Simulation summary

* Sc3Pt4Zn2 (space group C2/m): PET-OMat-S (machine-learned potential) bulk modulus B0 114 GPa
* WAs (space group Pnma), on the lattice of WP: r²SCAN bulk modulus B0 331 GPa
* monoclinic Nb2Mg3S8 (space group No. 12): SevenNet-l3i5 (machine-learned potential) bulk modulus B0 51 GPa
* tetragonal Al5Pt2Co2Rh (space group No. 123): HSE06 (remark: doubtful) bulk modulus B0 171 GPa
* Pd3Sb (space group Pm-3m), on the lattice of Ni3Sb: PBEsol bulk modulus B0 548 GPa
* tetragonal CuSrCl4 (space group No. 140): SevenNet-0 (machine-learned potential) bulk modulus B0 34 GPa
* tetragonal Zn2Au2Sr (space group No. 129), fixed SrAu2Al2 cell: PBEsol bulk modulus B0 73 GPa
* rhombohedral CBrN (space group No. 160): rVV10 bulk modulus B0 14 GPa